Simulation summary

crystal & symmetry & method & bulk modulus B$_0$ [GPa] \\
\hline
zinc silicon nitride & P3m1 & PET-OMAD-S (machine-learned potential) & 182 \\